Task: estimate the r2SCAN+U+rVV10 result for Mn₂SrCsBr₈ (P-3).
Answer: per-atom electron population of the occupied Cs(5p) states 6.0, band center ε_5p − E_F of occupied Cs states -6.84 eV, per-atom electron population of the occupied Mn(3d) states 5.2, band center ε_3d − E_F of occupied Mn states -3.06 eV, per-atom electron population of the occupied Br(4p) states 5.6 and band center ε_4p − E_F of occupied Br states -1.56 eV

Task: estimate the r2SCAN result for La₅Si₃O (P6₃/mcm).
Answer: density 5.66 g/cm³

Task: estimate the r2SCAN result for Li2CePaSe4 (P2/m).
Answer: absolute value of the spin moment μ_S at the Ce site (SOC included) 1.10 Bohr magnetons, absolute value of the spin moment μ_S at the Pa site (SOC included) 1.21 Bohr magnetons and total spin magnetic moment with spin-orbit coupling 2.87 μB per formula unit

Task: estimate the r2SCAN result for BiAu3O6 (C2/m).
Answer: hole mass 8° off [101] 0.80 m_0, b-axis hole effective mass 1.3 m_0 and hole effective mass at 26° from the c axis 7.2 m_0

Q: What does r2SCAN give for CuLiNa₂O₂ (P4₂/mnm)?
A: The calculated band-gap energy is 2.49 eV.

Q: What does r2SCAN give for Zn₄NbHf₃ (P4/mmm)?
A: The density of states at the Fermi energy including spin-orbit interaction is 0.23 per eV per atom and the E_coh with spin-orbit coupling is 3.95 eV/atom.

Q: What does r2SCAN give for AgZr₂Sc (Cm)?
A: The V/N is 21.7 A^3/atom.

Task: estimate the r2SCAN+U result for Co₃OF₅ (Cm).
Answer: absolute difference between majority- and minority-spin VBM energies 0.19 eV and onset of opposite-spin states above the bottom of the conduction band 2.19 eV